[r2SCANh] triclinic In16BeSr15O40 (P1, no. 1): bandgap calculated with spin–orbit coupling (SOC) = 2.00 eV, density = 5.71 g/cm^3, decomposition energy (negative if stable) = 79 meV atom⁻¹
[HSEsol] monoclinic In31LuSe32S16 (Cm, no. 8): bandgap calculated with spin–orbit coupling (SOC) = 2.26 eV, density = 4.25 g/cm^3, decomposition energy (negative if stable) = 70 meV atom⁻¹
[r2SCANh] monoclinic SnZn16Mg7S24 (Pm, no. 6): bandgap calculated with spin–orbit coupling (SOC) = 2.91 eV, density = 3.49 g/cm^3, decomposition energy (negative if stable) = 41 meV atom⁻¹
[r2SCANh] triclinic Al11Ag12AsSe12S12 (P1, no. 1): bandgap calculated with spin–orbit coupling (SOC) = 2.32 eV, density = 4.50 g/cm^3, decomposition energy (negative if stable) = 34 meV atom⁻¹
[r2SCANh] monoclinic Ga8AuCu7O16 (C2/m, no. 12): bandgap calculated with spin–orbit coupling (SOC) = 2.02 eV, density = 6.90 g/cm^3, decomposition energy (negative if stable) = 20 meV atom⁻¹
[r2SCANh] LaIn8Ga16Al7O48 (C2): bandgap calculated with spin–orbit coupling (SOC) = 3.60 eV, density = 5.79 g/cm^3, decomposition energy (negative if stable) = 67 meV atom⁻¹
[r2SCANh] orthorhombic Cu16Mo7O32Se (I222, no. 23): bandgap calculated with spin–orbit coupling (SOC) = 2.33 eV, density = 4.66 g/cm^3, decomposition energy (negative if stable) = 114 meV atom⁻¹
[HSE06 hybrid DFT] monoclinic La12Y11AlO48 (Cm, no. 8): bandgap calculated with spin–orbit coupling (SOC) = 5.12 eV
[HSEsol] monoclinic ordered Ga0.0625Al1.9375SiTe (P2, no. 3): bandgap calculated with spin–orbit coupling (SOC) = 1.36 eV, density = 3.41 g/cm^3, decomposition energy (negative if stable) = 42 meV atom⁻¹
[r2SCANh] monoclinic Sn11MgBa4O16 (Pm, no. 6): bandgap calculated with spin–orbit coupling (SOC) = 2.52 eV, density = 5.68 g/cm^3, decomposition energy (negative if stable) = 105 meV atom⁻¹
[r2SCANh] Mg12HgZn23O36 (Cm): bandgap calculated with spin–orbit coupling (SOC) = 2.63 eV, density = 5.00 g/cm^3, decomposition energy (negative if stable) = 59 meV atom⁻¹
[HSEsol] triclinic Sm7Cs8Ge8SbSe32 (P1, no. 1) (remark: 4f levels left out): bandgap calculated with spin–orbit coupling (SOC) = 2.33 eV
[r2SCANh] triclinic ordered Mg0.125Zn0.875SiSb0.5As1.5 (P1, no. 1): bandgap calculated with spin–orbit coupling (SOC) = 1.41 eV, density = 4.72 g/cm^3, decomposition energy (negative if stable) = 43 meV atom⁻¹
[HSE06 hybrid DFT] monoclinic YAg4Ir3S8O32 (C2/m, no. 12): bandgap calculated with spin–orbit coupling (SOC) = 3.55 eV, density = 4.71 g/cm^3, decomposition energy (negative if stable) = 13 meV atom⁻¹
[HSE06 hybrid DFT] tetragonal Bi16O25 (I-42m, no. 121): bandgap calculated with spin–orbit coupling (SOC) = 0.59 eV, density = 8.95 g/cm^3, decomposition energy (negative if stable) = 61 meV atom⁻¹
[HSEsol] triclinic Be6Cd23GeSe30 (P1, no. 1): bandgap calculated with spin–orbit coupling (SOC) = 1.20 eV, density = 5.58 g/cm^3, decomposition energy (negative if stable) = 35 meV atom⁻¹
[HSE06 (with r2SCAN's spin-orbit coupling added)] BaGeTeO6 (P-6c2), gap: HSE06, wavelength: 589, thickness: 500: bandgap calculated with spin–orbit coupling (SOC) = 4.95 eV, computed difference between the minimum direct and fundamental band gaps including spin–orbit coupling = 0.30 eV
[HSEsol] monoclinic Cd16Hg8Mg8OSe31 (Cm, no. 8): bandgap calculated with spin–orbit coupling (SOC) = 1.26 eV, density = 5.81 g/cm^3, decomposition energy (negative if stable) = 52 meV atom⁻¹
[HSE06 hybrid DFT] Zn24Ga24PO24N23 (Cm): bandgap calculated with spin–orbit coupling (SOC) = 1.41 eV
[r2SCAN+U] tetragonal Ni3Zn4CdMg24O32 (I4/mmm, no. 139): bandgap calculated with spin–orbit coupling (SOC) = 2.88 eV
[HSE06 hybrid DFT] Zn24Ga23AsO24N24 (Cm): bandgap calculated with spin–orbit coupling (SOC) = 2.03 eV
[HSE06 hybrid DFT] triclinic ordered Mg0.875Zn0.125SbF5 (P1, no. 1): bandgap calculated with spin–orbit coupling (SOC) = 5.50 eV
[HSE06 hybrid DFT] cubic HgMg26Se27 (Fm-3m, no. 225): bandgap calculated with spin–orbit coupling (SOC) = 2.13 eV, density = 4.43 g/cm^3, decomposition energy (negative if stable) = 31 meV atom⁻¹
[r2SCANh] ZrGe11N16 (Pm): bandgap calculated with spin–orbit coupling (SOC) = 3.44 eV, density = 5.24 g/cm^3, decomposition energy (negative if stable) = 49 meV atom⁻¹